Computed values

With r2SCAN molecular dynamics, we obtain for the recoil ejection of Si from the surface of bare Si(111), with adatoms and rest atoms (2×2) (outermost silicon atom, bonded to 4 Si neighbors in the surface, launched outward along the normal with 6.834 eV, 1.54 nm² surface cell at 0 K, one trajectory) a force pulling the Si back (at 8.04 fs) of 3.04 eV/Å, a force pulling the Si back (at 17.19 fs) of 3.27 eV/Å, a force pulling the Si back (at 26.39 fs) of 3.00 eV/Å, a force pulling the Si back (at 40.66 fs) of 1.55 eV/Å, a force pulling the Si back (at 59.53 fs) of 0.83 eV/Å and a force pulling the Si back (at 82.85 fs) of 0.58 eV/Å.